{"compound": "Li2PdBr5", "space_group": "Cmcm", "method": "r2SCAN+rVV10", "Pd 4d partial density of states at the Fermi level per eV per Pd atom": 0.24, "Br 4p partial density of states at the Fermi level per eV per Br atom": 0.073}
{"compound": "Bi25TiO39", "space_group": "P1", "method": "r2SCAN+U", "⟨V_Bader⟩(Bi) [Å^3]": 20.4, "⟨V_Bader⟩(Ti) [Å^3]": 8.0, "⟨V_Bader⟩(O) [Å^3]": 14.4}
{"compound": "Rb2Cu2SeS", "space_group": "Amm2", "method": "r2SCAN+rVV10", "electron effective mass m_e* along the a direction [m_e]": 0.17, "electron effective mass along [001] [m_e]": 1.1, "electron effective mass along b [m_e]": 1.2}
{"compound": "Cs2(OH)I", "space_group": "P2_1/m", "method": "r2SCAN+rVV10", "formation energy from the elements [eV/atom]": -1.58}
{"compound": "Na6NiI8", "space_group": "Fm-3m", "method": "r2SCAN+U+rVV10", "distance to the convex hull [meV/atom]": 31, "ρ [g cm⁻³]": 4.00, "formation energy E_f calculated with spin–orbit coupling (SOC) [eV/atom]": -1.188}
{"compound": "K2MgCl4", "space_group": "I4/mmm", "method": "HSE06 hybrid DFT", "calculated band gap E_g [eV]": 6.38}
{"compound": "K4OsO4", "space_group": "C2/m", "method": "r2SCAN meta-GGA", "K 3p orbital occupancy per atom": 5.9, "potassium 3p band centre (filled states only, valence band top at zero) [eV]": -14.18, "Os 5d orbital occupancy per atom": 5.6, "osmium 5d band centre (filled states only, valence band top at zero) [eV]": -3.64, "O 2p orbital occupancy per atom": 5.0, "oxygen 2p band centre (filled states only, valence band top at zero) [eV]": -3.40}
{"compound": "Zr9In2Sn", "space_group": "P4/mmm", "method": "r2SCAN meta-GGA", "D(E_F) with spin-orbit interaction [per eV per atom]": 0.63}